At the HSE06 with independent particles level, tin sesquioxide (R-3) (wavelength: 589) shows a HSE06 absorption coefficient at 589 nm of 0 per μm, an ion-clamped IPA dielectric constant computed on HSE06 bands of 3.61 and an Abbe number ν_d calculated with HSE06 bands of 16.8.
At the HSE06 with independent particles level, wurtzite gallium nitride (P63mc) (wavelength: 589) shows a HSE06 absorption coefficient at 589 nm of 0 per μm, an ion-clamped IPA dielectric constant computed on HSE06 bands of 4.73 and an Abbe number ν_d calculated with HSE06 bands of 23.9. Measurements on GaN (P63mc) find an electronic permittivity of 5.4 (wurtzite).
At the HSE06 with independent particles level, Ca3Ti2O7 (Cmcm) (wavelength: 589) shows a HSE06 absorption coefficient at 589 nm of 0 per μm, an ion-clamped IPA dielectric constant computed on HSE06 bands of 4.22 and an Abbe number ν_d calculated with HSE06 bands of 24.2.
According to HSE06 with independent particles, Ge3Mg2O8 (C2/m) (wavelength: 589) has a HSE06 absorption coefficient at 589 nm of 0 per μm, an ion-clamped IPA dielectric constant computed on HSE06 bands of 3.12 and an Abbe number ν_d calculated with HSE06 bands of 60.3.
At the HSE06 with independent particles level, lithium nitride hydride (I41/a) (wavelength: 589) shows a HSE06 absorption coefficient at 589 nm of 0 per μm, an ion-clamped IPA dielectric constant computed on HSE06 bands of 4.12 and an Abbe number ν_d calculated with HSE06 bands of 10.3.
According to HSE06 with independent particles, orthorhombic lanthanum scandate (Pnma) (wavelength: 589) has a HSE06 absorption coefficient at 589 nm of 0 per μm, an ion-clamped IPA dielectric constant computed on HSE06 bands of 4.05 and an Abbe number ν_d calculated with HSE06 bands of 42.8.